First-principles data

## LaMn3Rh3P4 (P-6m2)
GGA-PBEsol results
density of states within about 0.4 eV of the Fermi level: 0.658 states/eV per atom
spin polarisation near the Fermi level: -15.96 %
largest spin moment on one atom: 0.956 μB

## 4H-NbSe2 (P-6m2), Te substituting for Se (site 1 of 4), 4.17% Te
GFN1-xTB (tight binding) results
density of states within about 0.4 eV of the Fermi level: 1.127 states/eV per atom

## Pt₂PdF₉ (P321), neutral fluorine vacancy (VF) (next to 2 Pt), 36-atom cell
SG4 results
remark: doubtful: a missing or small moment may come from starting with too little spin, or none
density of states within about 0.4 eV of the Fermi level: 0.442 states/eV per atom

## CsCl-type CoGa, rhenium substituting for cobalt (ReCo), 1 in 16
GGA-PBEsol results
density of states within about 0.4 eV of the Fermi level: 0.558 states/eV per atom